{"formula": "HfZr2Co3Zn3In3", "sg": "Imm2", "case": "+0.5% biaxial strain in the (001) plane", "xc": "HSEsol", "remark": "doubtful: the gap is so narrow that the bands may be crossed or inverted", "theoretical smallest direct gap [eV]": 0.375}
{"formula": "K2CdSiO4", "sg": "I-4", "xc": "r²SCAN", "remark": "without LO-TO splitting", "highest phonon wavenumber at q = 0 (without LO–TO splitting) [cm^-1]": 880}
{"formula": "Rb2PtO2", "sg": "Immm", "xc": "GGA-PBEsol", "shear sound speed (polycrystalline) [km/s]": 1.875, "Debye temperature ΘD from the average sound velocity [K]": 239.3}
{"formula": "D019 WCo3", "sg": "P63/mmc", "case": "-1.5% biaxial strain in the (10-10) plane", "xc": "GGA-PBEsol", "net spin moment [μ_B/atom]": 0.15}